First-principles data

r2SCAN run on Mo8Cr (I4/mmm), +2% biaxial strain in the (001) plane finished: εzz (z normal to the (001) plane) = -1.208 %
r2SCAN run on FeCo3Zn4 (P4/mmm, tetragonal), biaxially strained by -1.5% in the (001) plane finished: εzz (z normal to the (001) plane) = 1.711 %
r2SCAN run on ordered Sr2.5Ca0.5Cd2 (P4/mmm, tetragonal), biaxially strained by -2% in the (001) plane finished: εzz (z normal to the (001) plane) = 1.716 %
r2SCAN run on Ti3Ga (I4/mmm, tetragonal), biaxially strained by +3% in the (001) plane finished: εzz (z normal to the (001) plane) = -2.698 %
r2SCAN run on Ca2FeO3Cl (P4/nmm, tetragonal), biaxially strained by +2% in the (001) plane finished: εzz (z normal to the (001) plane) = -2.047 %
PBEsol run on CrPt5 (P4/mmm, tetragonal), biaxially strained by +1% in the (001) plane finished: εzz (z normal to the (001) plane) = -1.083 %
PBEsol run on Mn5Fe2Ni7 (P4/mmm), +3.6% biaxial strain in the (001) plane finished: εzz (z normal to the (001) plane) = -3.252 %
PBEsol run on Fe5Ga2Si (I4/mmm, tetragonal), biaxially strained by +1.5% in the (001) plane finished: εzz (z normal to the (001) plane) = -1.471 %
r2SCAN run on TiRh (P4/mmm, tetragonal), biaxially strained by +1% in the (001) plane finished: εzz (z normal to the (001) plane) = -1.355 %
PBEsol run on Pd9NiAg2 (P4/mmm, tetragonal), biaxially strained by -2% in the (001) plane finished: εzz (z normal to the (001) plane) = 2.838 %
r2SCAN run on Pd7PbP2 (I4/mmm), -2.4% biaxial strain in the (001) plane finished: εzz (z normal to the (001) plane) = 2.828 %
HSE06 run on magnesium ditantalate (P42/mnm, tetragonal), biaxially strained by -3% in the (001) plane finished: εzz (z normal to the (001) plane) = 2.046 %
HSE06 run on LiCd2GaS4 (I-4, tetragonal), biaxially strained by +1.5% in the (001) plane finished: εzz (z normal to the (001) plane) = -1.890 %
r2SCAN run on SnSbSe2 (P21/m), -1.5% biaxial strain in the (001) plane finished: εzz (z normal to the (001) plane) = 0.818 %
r2SCAN run on Ta3Nb2Rh (P4/mmm, tetragonal), biaxially strained by +0.75% in the (001) plane finished: εzz (z normal to the (001) plane) = -0.758 %
PBEsol run on CoPt4 (I4/mmm, tetragonal), biaxially strained by -0.8% in the (001) plane finished: εzz (z normal to the (001) plane) = 0.971 %